DFT results

We ran r²SCAN on an O atom (bonded to 1 Ga and 2 Zn; 2.80 Å from the defect) at an O vacancy holding two H (charge 0; as two H on metals; the missing O was bonded to 4 Zn; nearest metals Zn at 1.8 Å, Zn at 2.1 Å, Zn at 2.4 Å, Zn at 2.8 Å and Ga at 3.4 Å) in amorphous mixed oxide of indium, gallium and zinc in the atomic proportions 1:3:6 (remark: not checked against measurements; a learned potential made the glass; with the core hole its sign may differ) and found that its initial-state O 1s core-level binding energy shift relative to the O average in the defect-free film is 0.10 eV and its initial-state O 1s core-level shift (CLS) from the same atom's binding energy in the pristine structure is 0.20 eV.